Calculated properties

1. LiTl(IO3)4 (P-1): r2SCAN+rVV10 shifted to the HSE06 gap energy at which direct absorption first reaches 1 per micrometre 3.82 eV, calculated optical absorption onset relative to Eg 0.10 eV, energy at which direct absorption first reaches 10 per micrometre 4.32 eV, optical absorption coefficient for vertical transitions at a wavelength of 589 nm 0.00 per μm, theoretical maximum power conversion efficiency of a 0.5 μm thick solar cell from direct absorption 0.3 %
2. C12H12Br4O2 (C2/c): r2SCAN+rVV10 shifted to the HSE06 gap energy at which direct absorption first reaches 1 per micrometre 4.48 eV, calculated optical absorption onset relative to Eg 0.10 eV, energy at which direct absorption first reaches 10 per micrometre 5.05 eV, optical absorption coefficient for vertical transitions at a wavelength of 589 nm 0.00 per μm, theoretical maximum power conversion efficiency of a 0.5 μm thick solar cell from direct absorption 0.0 %
3. SrYb(CN2)Cl2 (Cm): r2SCAN shifted to the HSE06 gap energy at which direct absorption first reaches 1 per micrometre 3.28 eV, calculated optical absorption onset relative to Eg 0.31 eV, energy at which direct absorption first reaches 10 per micrometre 3.38 eV, optical absorption coefficient for vertical transitions at a wavelength of 589 nm 0.00 per μm, theoretical maximum power conversion efficiency of a 0.5 μm thick solar cell from direct absorption 2.4 %
4. NaVWO6 (Cm): r2SCAN shifted to the HSE06 gap energy at which direct absorption first reaches 1 per micrometre 4.50 eV, calculated optical absorption onset relative to Eg 0.01 eV, energy at which direct absorption first reaches 10 per micrometre 5.07 eV, optical absorption coefficient for vertical transitions at a wavelength of 589 nm 0.00 per μm, theoretical maximum power conversion efficiency of a 0.5 μm thick solar cell from direct absorption 0.0 %
5. Rb2CdBr4 (P21/m): r2SCAN+rVV10 shifted to the HSE06 gap energy at which direct absorption first reaches 1 per micrometre 4.44 eV, calculated optical absorption onset relative to Eg 0.07 eV, energy at which direct absorption first reaches 10 per micrometre 5.15 eV, optical absorption coefficient for vertical transitions at a wavelength of 589 nm 0.00 per μm, theoretical maximum power conversion efficiency of a 0.5 μm thick solar cell from direct absorption 0.0 %
6. Cd3(TeO3)2Br2 (C2/m): r2SCAN+rVV10 shifted to the HSE06 gap energy at which direct absorption first reaches 1 per micrometre 3.97 eV, calculated optical absorption onset relative to Eg 0.21 eV, energy at which direct absorption first reaches 10 per micrometre 4.70 eV, optical absorption coefficient for vertical transitions at a wavelength of 589 nm 0.00 per μm, theoretical maximum power conversion efficiency of a 0.5 μm thick solar cell from direct absorption 0.0 %
7. C10H8F5O4Re (P-1): r2SCAN+rVV10 shifted to the HSE06 gap energy at which direct absorption first reaches 1 per micrometre 3.33 eV, calculated optical absorption onset relative to Eg 0.03 eV, energy at which direct absorption first reaches 10 per micrometre 3.59 eV, optical absorption coefficient for vertical transitions at a wavelength of 589 nm 0.00 per μm, theoretical maximum power conversion efficiency of a 0.5 μm thick solar cell from direct absorption 1.8 %
8. C15H14BrN3O2S (P-1): r2SCAN+rVV10 shifted to the HSE06 gap energy at which direct absorption first reaches 1 per micrometre 3.14 eV, calculated optical absorption onset relative to Eg 0.03 eV, energy at which direct absorption first reaches 10 per micrometre 3.14 eV, optical absorption coefficient for vertical transitions at a wavelength of 589 nm 0.00 per μm, theoretical maximum power conversion efficiency of a 0.5 μm thick solar cell from direct absorption 3.2 %
9. Rb4PdSi2O7 (P-1): r2SCAN shifted to the HSE06 gap energy at which direct absorption first reaches 1 per micrometre 5.09 eV, calculated optical absorption onset relative to Eg 1.08 eV, energy at which direct absorption first reaches 10 per micrometre 5.28 eV, optical absorption coefficient for vertical transitions at a wavelength of 589 nm 0.00 per μm, theoretical maximum power conversion efficiency of a 0.5 μm thick solar cell from direct absorption 0.0 %
10. cesium hexafluoroantimonate (CsSbF6) (R-3m): r2SCAN shifted to the HSE06 gap energy at which direct absorption first reaches 1 per micrometre 8.31 eV, calculated optical absorption onset relative to Eg 0.57 eV, energy at which direct absorption first reaches 10 per micrometre 8.58 eV, optical absorption coefficient for vertical transitions at a wavelength of 589 nm 0.00 per μm, theoretical maximum power conversion efficiency of a 0.5 μm thick solar cell from direct absorption 0.0 %
11. Na2DyMoO4(PO4) (Ibca): r2SCAN shifted to the HSE06 gap (remark: 4f levels left out) energy at which direct absorption first reaches 1 per micrometre 5.78 eV, calculated optical absorption onset relative to Eg 0.03 eV, energy at which direct absorption first reaches 10 per micrometre 6.04 eV, optical absorption coefficient for vertical transitions at a wavelength of 589 nm 0.00 per μm, theoretical maximum power conversion efficiency of a 0.5 μm thick solar cell from direct absorption 0.0 %
12. K2RuONBr5 (Pnma): r2SCAN+rVV10 shifted to the HSE06 gap energy at which direct absorption first reaches 1 per micrometre 3.38 eV, calculated optical absorption onset relative to Eg 0.27 eV, energy at which direct absorption first reaches 10 per micrometre 3.82 eV, optical absorption coefficient for vertical transitions at a wavelength of 589 nm 0.00 per μm, theoretical maximum power conversion efficiency of a 0.5 μm thick solar cell from direct absorption 1.7 %